Computed values

PBEsol on HSE06 geometries predicts that interstitial Ta in diamond cubic Si (Fd-3m) (charge +2, spin 3/2, about Td symmetry, nucleus: Si with 4 Si at 2.34 to 2.44 Å and 1 Ta at 2.49 Å, 2.49 Å from the atom with the most spin, mean of 4 alike) (remark: sensitive to the k-mesh; the isotropic part lacks core polarization) has an isotropic ²⁹Si hyperfine coupling a of -4.23 MHz and an axial ²⁹Si hyperfine coupling b (A∥ = a + 2b) of 0.25 MHz.